Computed values

When gaseous POBr2⁺ (singlet, cation of: dibromooxophosphorus) is calculated with ωB97X-D3(BJ), the P–O distance is 1.438 angstrom, the P–Br distance (center to ligand) is 2.070 angstrom, the angle subtended at P by two Br atoms is 113 deg and the bond angle ∠(Br–P–O) is 123 deg. When a F interstitial defect (F_i) in monoclinic IGZO (space group #10) (Ga and Zn ordered in rows, charge 0, spin 1/2, about Cs symmetry, nucleus: Ga with 5 O at 1.94 to 2.11 Å and 1 F at 2.03 Å, 4.26 Å from the atom with the most spin) is calculated with PBEsol on HSE06 geometries (remark: the isotropic part lacks core polarization), the A_iso(⁶⁹Ga) is -7.61 MHz and the b(⁶⁹Ga) (axial hf term, A∥ = a + 2b) is 0.61 MHz. We ran r2SCAN-D4//ωB97X-D3(BJ) on gaseous AlMe2Br (name: bromodimethylaluminium) and found that its adiabatic ionization energy is 9.16 eV. We ran ωB97X-D3(BJ) on gaseous Hf(EtCp)(NMe2)⁺ (doublet, rearranged, cation of: (dimethylamido)(ethylcyclopentadienyl)hafnium) and found that its Hirshfeld charge of the hafnium atom is 0.58 e and its unpaired spin population on hafnium from Hirshfeld analysis is 0.80.